DFT (r2SCAN) predicts that Al2C4Ta3Ti3 (P-3m1, No. 164) has a density of electronic states g(E) within roughly 0.4 eV on either side of the Fermi level of 0.293 states/eV per atom.

DFT-PBEsol gives Hf5TiN6 (P4/mmm) (+2% uniaxial strain along [100]) a density of electronic states g(E) within roughly 0.4 eV on either side of the Fermi level of 0.337 states/eV per atom, an E(ε) − E(0) of 4.980 meV/atom and a σ (uniaxial, tension positive) of 7.295 GPa.

PBE+D3(BJ) gives ordered SnS0.5Se1.5 (P-3m1, No. 164) (remark: doubtful) a density of electronic states g(E) within roughly 0.4 eV on either side of the Fermi level of 0.397 states/eV per atom.

r2SCAN+rVV10 predicts that AlB5N4P2 (Amm2, No. 38) has a density of electronic states g(E) within roughly 0.4 eV on either side of the Fermi level of 0.097 states/eV per atom.

PBE+U predicts that Sr2TiIrO6 (P4/mbm) (remark: doubtful: the average over energy may be far from the value at the Fermi level itself, and can even change the other way) has a density of electronic states g(E) within roughly 0.4 eV on either side of the Fermi level of 0.328 states/eV per atom.

DFT-PBEsol gives Al8CuMo2Ru (Pmm2, No. 25) ((001) plane strained biaxially by -1%) a density of electronic states g(E) within roughly 0.4 eV on either side of the Fermi level of 0.467 states/eV per atom, an E(ε) − E(0) of 3.513 meV/atom and a mean in-plane normal stress in the tension-positive convention of -3.254 GPa.

WC predicts that N8Nb7Zr (P2/m, No. 10) has a density of electronic states g(E) within roughly 0.4 eV on either side of the Fermi level of 0.417 states/eV per atom.

DFT (r2SCAN) gives ordered Ta0.5Nb0.5C (Pm, No. 6) (same cell size and shape as TaNbN2) a density of electronic states g(E) within roughly 0.4 eV on either side of the Fermi level of 0.442 states/eV per atom.

DFT (r2SCAN) gives Au3Ge4PdSr2 (Ibam, No. 72) (Ibam ordering, 50% unlike pairs) a density of electronic states g(E) within roughly 0.4 eV on either side of the Fermi level of 0.372 states/eV per atom and an energy relative to the C222 ordering of 0.030 meV/atom.

DFT-PBE gives CNbTa (P3m1, No. 156) (under uniaxial strain of +1.5% in the [0001] direction) a density of electronic states g(E) within roughly 0.4 eV on either side of the Fermi level of 0.365 states/eV per atom, an E(ε) − E(0) of 3.783 meV/atom and a σ (uniaxial, tension positive) of 5.822 GPa.

DFT (r2SCAN) predicts that ScOs2 (P63/mmc) (+1.5% uniaxial strain along [1-100], other dimensions held) has a density of electronic states g(E) within roughly 0.4 eV on either side of the Fermi level of 0.862 states/eV per atom.

vdW-DF-C09 predicts that MoRu11 (Pmm2, No. 25) (under uniaxial strain of +3% in the [100] direction) has a density of electronic states g(E) within roughly 0.4 eV on either side of the Fermi level of 0.880 states/eV per atom.

SCAN gives ordered Sb2Se0.75Te0.25 (P3m1, No. 156) ((0001) plane strained biaxially by -2.4%) (remark: doubtful) a density of electronic states g(E) within roughly 0.4 eV on either side of the Fermi level of 0.397 states/eV per atom.

DFT (r2SCAN) predicts that HfNbO4 (Pc) (on the lattice of HfVO4) has a density of electronic states g(E) within roughly 0.4 eV on either side of the Fermi level of 0.397 states/eV per atom.

DFT-PBE gives ordered HfTa0.5Nb0.5C2 (C2/m, No. 12) (shear strain of +2.25% between the [010] and [100] directions) a density of electronic states g(E) within roughly 0.4 eV on either side of the Fermi level of 0.294 states/eV per atom, an E(ε) − E(0) of 3.959 meV/atom and a shearing stress of 4.788 GPa.

DFT-PBE gives PdSb3 (Im-3, No. 204) a density of electronic states g(E) within roughly 0.4 eV on either side of the Fermi level of 0.479 states/eV per atom.

DFT (r2SCAN) predicts that ordered PtGe0.5Si0.5 (P21/c, No. 14) has a density of electronic states g(E) within roughly 0.4 eV on either side of the Fermi level of 0.254 states/eV per atom.

DFT (LDA) gives ordered Si0.5Ge0.25Sn0.25 (Cm, No. 8) (under uniaxial strain of -0.5% in the [100] direction) a density of electronic states g(E) within roughly 0.4 eV on either side of the Fermi level of 0.113 states/eV per atom.

DFT-PBEsol gives AlMg2Mn3Se8 (R-3m, No. 166) ((11-20) plane strained biaxially by +2%) a density of electronic states g(E) within roughly 0.4 eV on either side of the Fermi level of 0.385 states/eV per atom, a spin polarization ratio near the Fermi energy of 58.63 %, a maximum local spin moment of 3.737 μ_B, an E(ε) − E(0) of 5.179 meV/atom and a mean in-plane normal stress in the tension-positive convention of 1.945 GPa.

GFN1-xTB (tight binding) gives NbSSe (P3m1, No. 156) a density of electronic states g(E) within roughly 0.4 eV on either side of the Fermi level of 1.043 states/eV per atom.

DFT (r2SCAN) gives Sn2CuO3 (Cmm2) a density of electronic states g(E) within roughly 0.4 eV on either side of the Fermi level of 0.238 states/eV per atom.

LAK gives ordered TiS1.75Se0.25 (P3m1, No. 156) a density of electronic states g(E) within roughly 0.4 eV on either side of the Fermi level of 0.245 states/eV per atom.

DFT (r2SCAN) gives Ag12Sn3Sb (Pmm2) (+1.6% uniaxial strain along [001]) a density of electronic states g(E) within roughly 0.4 eV on either side of the Fermi level of 0.253 states/eV per atom, an E(ε) − E(0) of 0.847 meV/atom and a σ (uniaxial, tension positive) of 0.868 GPa.

optB88-vdW gives NbS8Sn2W (Cm, No. 8) (under uniaxial strain of +2% in the [100] direction) a density of electronic states g(E) within roughly 0.4 eV on either side of the Fermi level of 0.373 states/eV per atom.

DFT (LDA) gives Ga4Mn (Im-3m, No. 229) (remark: doubtful) a density of electronic states g(E) within roughly 0.4 eV on either side of the Fermi level of 0.345 states/eV per atom.

DFT-PBEsol gives Nb2O9Pb3Zr (Pm, No. 6) (same cell size and shape as Pb3ZrTi2O9) a density of electronic states g(E) within roughly 0.4 eV on either side of the Fermi level of 0.298 states/eV per atom.

DFT-PBE predicts that Sr3Ru2O7 (I4/mmm) (-2.25% biaxial strain in the (100) plane, other dimensions held) has a density of electronic states g(E) within roughly 0.4 eV on either side of the Fermi level of 0.412 states/eV per atom, a spin polarization ratio near the Fermi energy of -22.32 %, a maximum local spin moment of 1.292 μ_B, an E(ε) − E(0) of 16.86 meV/atom and a mean in-plane normal stress in the tension-positive convention of -8.913 GPa.

DFT-PBE predicts that IrRu6 (P-3m1, No. 164) (under 6 GPa pressure) has a density of electronic states g(E) within roughly 0.4 eV on either side of the Fermi level of 0.808 states/eV per atom.

DFT-PBEsol gives Fe2OSe (Cmmm) (-1% biaxial strain in the (001) plane) a density of electronic states g(E) within roughly 0.4 eV on either side of the Fermi level of 1.042 states/eV per atom, a maximum local spin moment of 2.471 μ_B, an E(ε) − E(0) of 1.407 meV/atom and a mean in-plane normal stress in the tension-positive convention of -2.050 GPa.

DFT (r2SCAN) predicts that ordered Ta0.5Nb0.5N (P3m1, No. 156) has a density of electronic states g(E) within roughly 0.4 eV on either side of the Fermi level of 0.420 states/eV per atom.

LAK predicts that MoZr2TiSi8 (Amm2) (on the lattice of HfZr2TiSi8) has a density of electronic states g(E) within roughly 0.4 eV on either side of the Fermi level of 0.415 states/eV per atom.

r2SCAN+D3(BJ) predicts that WMo3S4Te4 (Pm) (+0.5% biaxial strain in the (001) plane) has a density of electronic states g(E) within roughly 0.4 eV on either side of the Fermi level of 0.296 states/eV per atom, an E(ε) − E(0) of 0.685 meV/atom and a mean in-plane normal stress in the tension-positive convention of 0.962 GPa.